crystal, space group, case, functional, remark, result
2H-S₂W, #194, "Mo-C pair (Mo_W–C_S), 2H polytype, at the measured lattice, charge 0, Cs symmetry, local vibrational mode: the 5th highest of 5, mostly of atoms other than the defect's C, in a phonon gap", r2SCAN, "its lab check passed, but had no case like this", mode frequency (harmonic) 201 1/cm
HfO2, Pca21, "C on O's site next to a vacancy of O, charge +3, spin 1/2, on the O site with 3 Hf at a mean 2.10 Å and the O site with 4 Hf at a mean 2.18 Å, about C1 symmetry, nucleus: O with 4 Hf at 2.12 to 2.32 Å, 2.77 Å from the atom with the most spin", HSE06, the electron may be partly the host's own, principal component of A(¹⁷O) with the smallest absolute value -9.42 MHz; ¹⁷O HFC principal value A_ii (second largest in magnitude) -9.52 MHz; largest-magnitude principal value of the ¹⁷O hyperfine tensor -24.1 MHz; core contribution to the ¹⁷O Fermi contact term 3.60 MHz
"fluorinated bixbyite In2O3(111), with 3.4 bridging F per nm²", -, "recoil ejection of F from the surface, kick 50° from the outward normal at a random open azimuth to the F atom, which has 2 F-In bonds to the surface and is outermost, 1.78 nm² cell at 0 K", RPBE on r2SCAN geometries, not checked against measurements, frozen-geometry removal energy E_rem of neutral F 4.61 eV
the aqueous equilibrium [Ru(OH)4(H2O)2] + H3PO4 ⇌ [Ru(H2PO4)(OH)3(H2O)2] + H2O, -, "ligand, in any protonation state: phosphate", PBE0-D3(BJ)/SMD//B3LYP-D4 with no outer waters, "not checked against measurements, and ωB97M-V/SMD's mean absolute error on binding constants is 9.3 log units", log10 equilibrium constant (25 °C) 9.4